According to r²SCAN+rVV10, tetragonal AlRbSb₂ (space group P-42₁m, #113) has a magnetization M of 0.0 μB per atom.

At the r2SCAN level, cubic MnPd₃S₄ (space group P-43n, #218) shows a magnetization M of 0.0 μB per atom.

According to r²SCAN+rVV10, cubic CaGeO₃ perovskite has a magnetization M of 0.0 μB per atom.

At the r2SCAN level, trigonal Li₂NaS₃Sc (space group P3m1, #156) shows a magnetization M of 0.0 μB per atom.